Simulation summary

DFT (r2SCAN) run on InAs (space group F-43m), under a constant hydrostatic pressure of 4 GPa, in tension along [111], other stresses relaxed, stress and strain counted from the hydrostatic state finished: transverse strain ε⊥ orthogonal to [1-10] and the load under an applied tensile strain of 1% = -0.3 %, transverse strain ε⊥ orthogonal to [1-10] and the load under an applied tensile strain of 2.5% = -0.7 %, transverse strain ε⊥ orthogonal to [1-10] and the load under an applied tensile strain of 5% = -1.3 %, transverse strain ε⊥ orthogonal to [1-10] and the load under an applied tensile strain of 7.5% = -1.8 %, transverse strain ε⊥ orthogonal to [1-10] and the load under an applied tensile strain of 10% = -2.3 %, transverse strain ε⊥ orthogonal to [1-10] and the load under an applied tensile strain of 12.5% = -2.7 %
r2SCAN with half a core hole run on amorphous In-Ga-Zn oxide (In:Ga:Zn = 5:1:6), O atom (neighbours In at 2.16 Å (which has 5 O), In at 2.16 Å (5 O), In at 2.26 Å (5 O), In at 2.27 Å (6 O); 2.71 Å from the defect) at an O vacancy (charge +2; the missing O was bonded to 3 In; nearest metals In at 2.1 Å, In at 2.3 Å, In at 2.4 Å, In at 3.0 Å and In at 3.2 Å), 1 eV broadening, energy scale calibrated to ZnO's measured peak (remark: not checked against measurements; a learned potential made the glass) finished: oxygen K-edge photoabsorption cross section at peak 1 of 2 = 0.94 Mb, maximum cross-section σ_max of O K-edge absorption peak 2 of 2 = 1.26 Mb
DFT (r2SCAN) run on a-Ga2O3, Ga atom (bonded to 5 O; 3.89 Å from the defect) at interstitial H (charge +1; as a hydroxyl; nearest metals Ga at 2.4 Å, Ga at 2.5 Å, Ga at 3.0 Å, Ga at 3.1 Å and Ga at 3.2 Å) (remark: such values missed their lab check; a learned potential made the glass; the sign means little, as η is near 1) finished: NQCC C_Q for Ga-71 = 8.8 MHz, ηQ = 0.92
LDA + Landauer transport run on Co-doped Σ7 (111) twist grain boundary in fcc Cu, replacing Cu, 0.86 solute atoms per nm² (remark: the same calculation in r2SCAN missed its lab check on pure metals' clean boundaries; the solute hardly binds there; the solute's site lies off the boundary plane; the solute changed the boundary's structure; what a magnetic solute adds depends strongly on the functional; may not be converged) finished: solute-induced increase in specific grain boundary resistance = 0.073 fΩ m², areal resistance = 0.176 fΩ m², mean electron reflectivity = 16.4 %, Landauer G/A = 0.9328 ×10¹⁵ S/m²
PBEsol on r2SCAN geometries run on hexagonal NbSi2 (niobium disilicide) (space group P6_222), vacancy-assisted Mn migration, on the Nb sublattice, in a pair with one Nb vacancy finished: local magnetic moment on Mn in the transition state = 1.15 Bohr magnetons
PBEsol ΔSCF on r2SCAN+rVV10 geometries run on clean Pt(111), C atom (in C5O5W; bonded to O and W; C-O 1.14 Å, C-W 2.05 Å) of the adsorbed product of the step W(CO)6 → W(CO)5* + CO*, areal coverage of 0.94 per square nanometer (remark: its lab check passed, but had no case like this; the program warned about the relaxation's electronic state; the product may have lower forms) finished: C 1s core-level binding energy relative to EF (calibrated against one experimental peak) = 285.66 eV
DFT (r2SCAN) run on amorphous In-Ga oxide (In:Ga = 2:1), In atom (with a share of the trapped electrons; neighbours O at 2.16, 2.19, 2.20 and 2.30 Å; nearest metal In at 2.77 Å; 4.82 Å from the defect) at interstitial H (charge -1; as a hydroxyl; nearest metals In at 2.4 Å, In at 2.5 Å, In at 2.5 Å, In at 2.6 Å and Ga at 3.0 Å) (remark: such values missed their lab check, which had only other elements; a learned potential made the glass; metals trap two of the electrons, and in HSE06 such forms are almost never as stable as charge +1; includes a lasting rearrangement of the glass) finished: ¹¹⁵In NMR quadrupolar coupling parameter C_Q = 120 MHz, ηQ = 0.29
r2SCAN+rVV10 run on adsorbate-free anatase TiO2(101), reaction AlMe3 → AlMe2* + Me* (dissociative adsorption), calculated in a cell of 1.16 square nanometers finished: change in the supercell's outward dipole moment upon forming the adsorbed products from the surface before the step = 0.03 e Å
DD-PBE0 on HSE06 geometries run on 3C-silicon carbide, vacancy–C defect pair (V_Si–C_Si), 3C polytype, charge -1, spin 3/2, about Cs symmetry, nucleus: C with 1 C at 1.57 Å and 2 Si at 1.89 Å, with the most spin finished: carbon-13 contact hyperfine coupling = 40.5 MHz, dipolar part of the ¹³C hyperfine interaction, (A∥ − A_iso)/2 = 21.3 MHz, net spin within the atom's Voronoi cell = 0.700 electrons
RPBE//rev-vdW-DF2 run on the reaction SiH4* → SiH3* + H* on Ru(0001) precovered with 6.9 Cl per nm², 1.02 nm² cell finished: reverse barrier referenced to the products adsorbed separately = 0.42 eV
r2SCAN ΔSCF on r2SCAN+rVV10 geometries run on clean Ta(110), surface Ta atom (bonded to 10 Ta, and to 2 F of the adsorbate; level with the adsorbate-free surface's top heavy atom) beside reacted WF6 (split into F4W (on Ta) and 2 × F (on Ta)), areal coverage of 0.81 per square nanometer (remark: its lab check passed, but had no case like this; other products may be lower) finished: Ta 4f7/2 core-level binding energy relative to EF (calibrated against one experimental peak) = 22.44 eV, tantalum 4f7/2 core-electron binding energy shift (ΔCEBE) from the same level in the substrate = 0.87 eV, initial-state Ta 4f7/2 chemical shift referenced to the substrate signal = 0.99 eV, final-state contribution to the Ta 4f7/2 core-level shift relative to the substrate peak = -0.12 eV
r2SCAN ΔSCF run on amorphous Ga-Zn oxide (Ga:Zn = 1:5), Ga atom (neighbours O at 1.82, 1.87 and 1.89 Å; H at 1.61 Å; nearest metal Ga at 2.75 Å; 1.61 Å from the defect) at an O vacancy holding one H (charge +1; as H on metal; the missing O was bonded to 1 Ga and 3 Zn; nearest metals Ga at 1.8 Å, Zn at 2.1 Å, Zn at 2.6 Å, Zn at 2.8 Å and Ga at 3.2 Å) (remark: not checked against measurements; a learned potential made the glass; without the cell's charged background, about 0.2 eV higher per unit of positive charge) finished: XPS chemical shift ΔEb of the Ga 2p level relative to its mean in the defect-free film = 0.68 eV
r2SCAN+rVV10 run on tetragonal (P42/nmc) Hf0.5Zr0.5O2 with Ge on 6.25% of the cation sites and Ce on 6.25% of the cation sites, stress-free, one quasi-random Hf14Zr14Ge2Ce2O64 cell (remark: not checked against measurements) finished: minimum pseudocubic lattice parameter = 5.083 angstrom, pseudocubic lattice parameter bpc, with apc ≤ bpc ≤ cpc = 5.115 angstrom, longest edge of the pseudocubic cell = 5.133 angstrom
RPBE//r2SCAN+rVV10 run on bare tetragonal W2N(001), of the β-Mo2N type, etch step XeF2(g) → F (on 1 W) + XeF (near the surface, with no covalent bond to it) (XeF2 breaking its Xe-F bond), 1.46 nm² cell (remark: not checked against measurements; its electronic state is in doubt; the surface is metastable, as it has a lower form) finished: ΔE from the separated reactants to the product = -3.70 eV
r2SCAN+rVV10 run on chlorinated α-Al2O3(0001), with 5.1 terminal Cl and 5.1 bridging OH per nm², C atom (in C4H10AlO; bonded to H, O and 2 C) of the adsorbed product of the step O-H* + AlMe2(OiPr) → O-AlMe(OiPr)* + CH4, areal coverage of 0.73 per square nanometer (remark: the product may have lower forms) finished: bond length d(C-H) = 1.09 angstrom, bond length d(C-O) = 1.47 angstrom, r(C-C) = 1.51 angstrom, Δz above the uppermost heavy atom of the adsorbate-free surface = 0.7 angstrom
G0W0@ωB97X-D3(BJ)//ωB97X-D3(BJ) run on gaseous NO3, name: the neutral radical of the nitrato ligand (remark: not checked against measurements) finished: ionization energy of occupied level 1, counted from the highest, degenerate levels grouped = 13.3 eV, ionization energy of occupied level 2, counted from the highest, degenerate levels grouped = 13.6 eV, ionization energy of occupied level 3, counted from the highest, degenerate levels grouped = 14.0 eV, ionization energy of occupied level 4, counted from the highest, degenerate levels grouped = 14.7 eV, ionization energy of occupied level 5, counted from the highest, degenerate levels grouped = 15.8 eV, ionization energy of occupied level 6, counted from the highest, degenerate levels grouped = 19.6 eV
RPBE run on Ru substituting for Al at the Σ5 (210)[001] symmetric tilt grain boundary in CsCl-type NiAl, 1.36 solute atoms per nm² (remark: not checked against measurements) finished: most-stable-site segregation energy, bulk NiAl same-site reference, negative when bound = -1.06 eV
r2SCAN with HSE06 band edges run on rhombohedral barium titanate, Sr-for-Ti substitution (Sr_Ti) (remark: the host's gap is unsure; the carriers probably lie mostly on the host's atoms) finished: trap level Et − Ev (0/2-) = 0.89 eV, trap depth Ec − Et (0/2-) = 3.07 eV
r2SCAN on HSE06 geometries run on wurtzite ZnO (space group P63mc), Ag on Zn's site next to N on O's site, charge 0, spin 1, about C1 symmetry, nucleus: Zn with 3 O at 1.95 to 1.98 Å and 1 N at 1.97 Å, 1.97 Å from the atom with the most spin (remark: the ground state is unsure; the isotropic part lacks core polarization) finished: ⁶⁷Zn Fermi contact parameter a = -14.4 MHz, b(⁶⁷Zn) (hyperfine convention A∥ = a + 2b) = 1.57 MHz
rev-vdW-DF2 run on cluster of 2 cobalt atoms on the bare La2O3(0001) surface, hexagonal polymorph, lowest-lying isomer found, unreacted with the support (remark: the same calculation in r2SCAN+rVV10 missed its lab check) finished: cluster binding energy per atom vs. separated adatoms on the surface (positive = bound) = 1.11 eV, energy required to detach a single atom from the cluster onto the bare surface as an isolated adatom = 2.22 eV, formation energy per metal atom (reference: bulk metal) = 2.56 eV, per-atom atomization energy of the supported cluster, to free atoms and the bare surface = 2.61 eV
r2SCAN-D4//ωB97X-D3(BJ) run on the gas-phase abstraction Ir(acac)(CO)2 + O → Ir(CH3C(O)CHC(CH2)O)(CO)2 + OH, acac: acetylacetonate (remark: the same calculation in ωB97M-V missed its lab check on activation energies) finished: relative enthalpy of the triplet transition state for step 2 of 2 at 298 K (separated reactants = 0) = -23.5 kJ mol⁻¹
G0W0@ωB97X-D3(BJ)//ωB97X-D3(BJ) run on gaseous TaEtCl, name: chloro(ethyl)tantalum (remark: not checked against measurements; a ground state's spin is unsure) finished: ionization energy of occupied level 1, counted from the highest, degenerate levels grouped = 7.0 eV, ionization energy of occupied level 2, counted from the highest, degenerate levels grouped = 7.4 eV, ionization energy of occupied level 3, counted from the highest, degenerate levels grouped = 7.7 eV, ionization energy of occupied level 4, counted from the highest, degenerate levels grouped = 10.2 eV, ionization energy of occupied level 5, counted from the highest, degenerate levels grouped = 11.9 eV, ionization energy of occupied level 6, counted from the highest, degenerate levels grouped = 12.7 eV
DFT (r2SCAN) run on amorphous phase of In-Ga-Zn-O with 1:3:2 cation stoichiometry, Ga atom (bonded to 4 O; 1.89 Å from the defect) at an O vacancy (charge +2; the missing O was bonded to 1 In, 1 Ga and 2 Zn; nearest metals Ga at 1.9 Å, Zn at 2.3 Å, Zn at 2.3 Å, In at 2.8 Å and Zn at 3.4 Å) (remark: such values missed their lab check; a learned potential made the glass) finished: NQCC C_Q for Ga-71 = 31.3 MHz, ηQ = 0.32
r2SCAN+rVV10 run on Zn_6 cluster on the hydroxylated (-111) surface of monoclinic HfO2 with 2.3 nm⁻² terminal OH and 2.3 nm⁻² bridging OH, unreacted with the surface (remark: this method missed its lab check; the flat form may be barely stable, or a saddle; the flat form isn't level) finished: E(heaped or upright) − E(flat-lying) = -0.36 eV